With DFT-r2SCAN, we obtain for BiCrO<sub>4</sub>F(110) surface in C2/m (outermost layer F, subsurface O, from the bulk band edges) a VBM depth below vacuum of 8.16 eV. With r2SCAN+rVV10, we obtain for SrZrSe<sub>3</sub>(101) surface in Pnma (outermost layer Se, subsurface Sr, from the bulk band edges) a VBM depth below vacuum of 5.30 eV. Calculations on the (10-10) surface of LaInO3 in P63/mmc (ending in InO2 over La2O2, from the bulk band edges) with DFT-HSE06 yield a VBM depth below vacuum of 6.55 eV. With DFT-HSE06, we obtain for the (001) face of stoiberite (Cu<sub>5</sub>V<sub>2</sub>O<sub>10</sub>) (outermost layer Cu, subsurface 2 O, CuO and CuVO, from the bulk band edges) a VBM depth below vacuum of 7.37 eV. With DFT-HSE06, we obtain for MgFe<sub>2</sub>O<sub>4</sub>(001) surface in Cmcm (outermost layer MgO, subsurface O, from the bulk band edges) a VBM depth below vacuum of 7.16 eV. Calculations on the (010) surface of Ba2MgBi2 in Cmc21 (ending in Ba over Bi, from the bulk band edges) with DFT-HSE06 yield a VBM depth below vacuum of 3.07 eV. With DFT-HSE06, we obtain for the (001) surface of BaCu2O2 in I41/amd (ending in half a plane of Ba over O, from the bulk band edges) a VBM depth below vacuum of 3.90 eV. With DFT-HSE06, we obtain for the (010) face of vendidaite (Al<sub>2</sub>(SO<sub>4</sub>)(OH)<sub>3</sub>Cl·6H<sub>2</sub>O) (outermost layer 2 H, subsurface 2 O, from the bulk band edges) a VBM depth below vacuum of 8.24 eV.